{"compound": "NiAgTe", "space_group": "P4/nmm", "system": "on the lattice of NiCuTe", "method": "hybrid DFT (HSE06)", "calculated energy gap [eV]": 0.00}